Q: What does PBE+D3(BJ) give for In2SeS (P-3m1)?
A: The mean electron effective mass is 0.10 electron masses.